Simulation summary

GaAl4As5 (Imm2), neutral As vacancy (next to 2 Al and 2 Ga), 30-atom cell, from the pure elements; PW91 (remark: doubtful: it includes the strain energy of another functional's geometry); formation energy E_f 3.44 eV
NiP4Si3 (I-42m, tetragonal), Si_{i}^{0} center, 32-atom cell, μi = μi(pure element); PET-OMat-S (machine-learned potential); formation energy E_f 3.03 eV
AsGa3InP3 (P3m1, trigonal), Ga_{As}^{0} center, 32-atom cell, μi = μi(pure element); rSCAN (remark: doubtful: it includes the strain energy of another functional's geometry); formation energy E_f 1.88 eV
C5PbSi4 (I-4, tetragonal), Si_{i}^{0} center, 30-atom cell, μi = μi(pure element); DFT-PBE (remark: doubtful: it includes the strain energy of another functional's geometry); formation energy E_f 8.12 eV
beryllium zinc selenide (BeZnSe2) (P3m1, trigonal), V_{Be}^{0} center, 36-atom cell, μi = μi(pure element); DFT (LDA); formation energy E_f 2.87 eV
ZrTi3O8 (P2), neutral Ti vacancy (site 1 of 3), 24-atom cell, from the pure elements; DFT-PBEsol; formation energy E_f 15.74 eV
SnWS2TeSe (P3m1), neutral Te-on-Se antisite, 24-atom cell, from the pure elements; DFT (r2SCAN) (remark: doubtful: it includes the strain energy of another functional's geometry); formation energy E_f 1.18 eV
In2GaAlN4 (P3m1), neutral Ga-on-In antisite (site 2 of 2), 32-atom cell, from the pure elements; DFT-PBEsol; formation energy E_f -1.36 eV
Bi3SeTe2 (P3m1, trigonal), Se_{Bi}^{0} center (site 6 of 6), 36-atom cell, μi = μi(pure element); r2SCAN+rVV10 (remark: doubtful: it includes the strain energy of another functional's geometry); formation energy E_f -0.11 eV
LaMnSi (P4/nmm), neutral La vacancy, 24-atom cell, from the pure elements; MACE-MPA-0 (machine-learned potential); formation energy E_f 2.38 eV
niobium telluride (Nb3Te4) (P63/m, hexagonal), Te_{Nb}^{0} center, 28-atom host supercell, Nb-rich regime; MACE-MPA-0 (machine-learned potential); formation energy E_f 3.16 eV
half-Heusler AuPbY, Au_{Y}^{0} center, 24-atom cell, μi = μi(pure element); DFT-PBEsol; formation energy E_f 3.58 eV
C2SiTa (P63mc, hexagonal), Ta_{Si}^{0} center, 32-atom cell, μi = μi(pure element); PET-MAD-S 1.6 (machine-learned potential); formation energy E_f -0.16 eV
MoS2Se2W (Pm, monoclinic), V_{S}^{0} center (site 2 of 4), 24-atom cell, μi = μi(pure element); DFT (LDA) (remark: doubtful: it includes the strain energy of another functional's geometry); formation energy E_f 3.93 eV
IrCoAl4 (P4/mmm), neutral Al vacancy, 24-atom cell, from the pure elements; PET-MAD-S 1.6 (machine-learned potential); formation energy E_f 2.20 eV
mercury zinc sulfide (Hg2Zn3S5) (P1, triclinic), Hg_{S}^{0} center (site 2 of 5), 30-atom cell, μi = μi(pure element); DFT-PBEsol; formation energy E_f 3.99 eV
C3Ge2Si5 (Cm, monoclinic), Ge_{Si}^{0} center (site 3 of 3), 30-atom cell, μi = μi(pure element); vdW-DF-C09 (remark: doubtful: it includes the strain energy of another functional's geometry); formation energy E_f 0.80 eV
lithium arsenide (Fm-3m, cubic), V_{Li}^{0} center (next to 8 Li), 64-atom host supercell, Li-rich regime; DFT-PBE; formation energy E_f 0.67 eV
AsNb2P (Imm2, orthorhombic), V_{Nb}^{0} center (next to 4 As and 2 P), +2% biaxial strain in the (001) plane ({001} in the parent tetragonal cell), 36-atom supercell, referenced to the pure elements; SevenNet-0 (machine-learned potential); formation energy E_f 1.90 eV
CGeSi2 (P-4m2, tetragonal), V_{C}^{0} center, 32-atom supercell, -1% in-plane biaxial strain, (001)-oriented in the ordered crystal's frame, pure-element reservoirs; DFT (LDA); formation energy E_f 0.69 eV
Ge3Si (P63mc, hexagonal), V_{Ge}^{0} center (next to 1 Ge and 3 Si), 32-atom host supercell, Ge-rich regime; SCAN (remark: doubtful: it includes the strain energy of another functional's geometry); formation energy E_f 3.49 eV
tin silicide (SnSi3) (P-4m2, tetragonal), Li_{i}^{0} center, 32-atom host supercell, Si-rich regime; PET-OMat-S (machine-learned potential); formation energy E_f -0.10 eV
CGe3 (P63mc, hexagonal), Cu_{i}^{0} center, 32-atom host supercell, Ge-rich regime; DFT (r2SCAN) (remark: doubtful: it includes the strain energy of another functional's geometry); formation energy E_f 2.35 eV
wurtzite MgSe (P63mc), neutral Se vacancy, 36-atom cell, Mg-rich; PET-OMat-S (machine-learned potential); formation energy E_f 1.51 eV
Al3AsP2 (C222, orthorhombic), Al_{i}^{0} center, 24-atom cell, μi = μi(pure element); DFT-PBE (remark: doubtful: it includes the strain energy of another functional's geometry); formation energy E_f 3.54 eV
lanthanum yttrium aluminum oxide (LaYAl2O6) (R32, rhombohedral), Y_{La}^{0} center, 40-atom cell, μi = μi(pure element); DFT (LDA) (remark: doubtful: it includes the strain energy of another functional's geometry); formation energy E_f -0.10 eV
SSb4Se3Te2 (P1, triclinic), S_{Se}^{0} center (site 1 of 3), 30-atom cell, μi = μi(pure element); r2SCAN+rVV10 (remark: doubtful: it includes the strain energy of another functional's geometry); formation energy E_f 0.01 eV
silicon carbide (I-4m2, tetragonal), V_{Si}^{0} center, Si-rich chemical potentials, 32 atoms per supercell, biaxial ε∥ = +1% in (001); SCAN (remark: doubtful: it includes the strain energy of another functional's geometry); formation energy E_f 7.67 eV
titanium zirconium nitride (TiZrN2) (P4/mmm, tetragonal), B_{i}^{0} center, 32-atom cell, μi = μi(pure element); DFT-PBE (remark: doubtful: it includes the strain energy of another functional's geometry); formation energy E_f 4.66 eV
magnesium cadmium indium oxide (MgCdIn4O8) (F-43m, cubic), Mg_{In}^{0} center, 28-atom cell, μi = μi(pure element); DFT-PBEsol; formation energy E_f -0.19 eV
FeSi-type RuSi (P213), neutral Si-on-Ru antisite, 32-atom cell, Si-rich; DFT-PBEsol; formation energy E_f 0.52 eV
AlInPSb (Pmm2, orthorhombic), V_{Sb}^{0} center, 32-atom cell, μi = μi(pure element); PET-OMAD-S (machine-learned potential) (remark: doubtful: the cell isn't fully relaxed); formation energy E_f 1.83 eV